Computed values

With DFT (r2SCAN), we obtain for a nearest-neighbor Al<sub>Si</sub>–V<sub>O</sub> pair in ZrSiO<sub>4</sub> (space group I4<sub>1</sub>/amd, no. 141) (in its lowest form at each charge) (remark: not checked against measurements) a relaxation volume (charge state +2, electron reservoir at the VBM) of 5.5 Å^3 and a charge-state +2 relaxation volume, Fermi level pinned to the conduction band edge of 14.3 Å^3.
Calculations on the reaction Mo(CH2CHCH2)Cp(CO)2* + O* → Mo(CH2CHCH)Cp(CO)2* + OH* on Mo(110) precovered with 4.6 O per nm² (1.75 nm² cell) with harmonic transition-state theory on RPBE//rev-vdW-DF2 (remark: may be too fast, as any rise to the separated fragments isn't counted) yield a log10 of the forward rate coefficient in s⁻¹ per surface site at 200 °C, for unit coverages of the reactants of -3.3, a log10 of the forward rate coefficient in s⁻¹ per surface site at 300 °C, for unit coverages of the reactants of -0.5 and a log10 of the forward rate coefficient in s⁻¹ per surface site at 400 °C, for unit coverages of the reactants of 1.6.